First-principles data

Crystal & Space group & Case & Theory & B$_{0}$ [GPa] \\
\hline
tetragonal ordered In$_{0.75}$Ga$_{0.25}$P & I$\bar{4}$2m & - & PET-OMat-S+D3(BJ) (machine-learned potential) & 69 \\
tetragonal Ta$_{4}$CrFe$_{3}$ & I4/mmm & I4/mmm order with 50% unlike pairs & MACE-MPA-0 (machine-learned potential) & 235 \\
Ru2RhAl4 & R-3m & - & DFT-PBEsol & 172 \\
monoclinic MgAgGaSe$_{3}$ & Cm & - & PET-OMat-S+D3(BJ) (machine-learned potential) & 53 \\
orthorhombic ordered Mg$_{0.25}$Cd$_{0.5}$Zn$_{0.25}$Te & Pmm2 & - & DFT-PBEsol & 42 \\
Eu2Pd2Al & Fdd2 & - & PET-OMat-S (machine-learned potential) & 58 \\
orthorhombic PdNiAuIn & Pmmm & - & DFT-PBEsol & 169 \\
In5Al2Sb7 & I-4m2 & - & PET-OMat-S (machine-learned potential) & 41 \\
Ba4As2S & Fd-3m & - & DFT (r2SCAN) & 28 \\
trigonal Pt$_{2}$Ga$_{2}$Sn & P$\bar{3}$m1 & - & HSE12 & 141 \\
hexagonal Sc$_{2}$Co$_{3}$Si & P6$_{3}$/mmc & - & PET-OMat-S (machine-learned potential) & 148 \\
hexagonal SrMg$_{5}$ & P6/mmm & - & SevenNet-l3i5 (machine-learned potential) & 29 \\
trigonal LiInPb$_{2}$O$_{6}$ & P$\bar{3}$1m & - & MACE-MPA-0 (machine-learned potential) & 117 \\
rhombohedral Lu$_{2}$SiSe & R$\bar{3}$m & - & PET-OMat-S (machine-learned potential) & 69 \\
trigonal ordered Cd$_{0.125}$Zn$_{0.875}$S$_{0.875}$Se$_{0.125}$ & P3m1 & - & PET-MAD-S 1.6 (machine-learned potential) & 70 \\
cubic CdAg$_{3}$ & Pm$\bar{3}$m & - & vdW-DF-cx & 104 \\
rhombohedral Hf$_{2}$PtNiGe$_{2}$ & R3m & - & DFT-PBEsol & 161 \\
orthorhombic Au$_{4}$Mg$_{3}$ & Immm & - & DFT-PBEsol & 101 \\
pyrite-type PtP$_{2}$ & - & - & DFT (r2SCAN) & 193 \\
Mg3In2O6 & R3m & - & SevenNet-l3i5 (machine-learned potential) & 115 \\
Mg2HfIn & P4/mmm & - & hybrid DFT (HSE06) & 72 \\
hexagonal ThBi & P6$_{3}$/mmc & - & DFT-PBEsol & 72 \\
rhombohedral ordered TlO$_{3}$Br$_{0.5}$Cl$_{0.5}$ & R3m & - & hybrid DFT (HSE06) & 13 \\
cubic KBaAs & F$\bar{4}$3m & - & DFT (LDA) & 27 \\
cubic TiCo$_{4}$Cu & F$\bar{4}$3m & - & SevenNet-l3i5 (machine-learned potential) & 156 \\
rhombohedral MgSnH$_{6}$ & R$\bar{3}$ & - & SevenNet-0 (machine-learned potential) & 17 \\
orthorhombic CaMoN$_{2}$ & Pmmn & - & PET-OMat-S (machine-learned potential) & 151 \\
cubic TiNiPb & F$\bar{4}$3m & on the lattice of TiPtPb & PET-OMat-S+D3(BJ) (machine-learned potential) & 60 \\
orthorhombic NiAg$_{4}$ & Immm & - & DFT (r2SCAN) & 118 \\
rhombohedral ordered PbS$_{0.2}$Se$_{0.6}$Te$_{0.2}$ & R3m & - & PET-OMat-S (machine-learned potential) & 43 \\
Rh5Co & P-3m1 & - & rVV10 & 231 \\
triclinic PdSe$_{2}$Br$_{6}$ & P$\bar{1}$ & - & optB88-vdW & 16 \\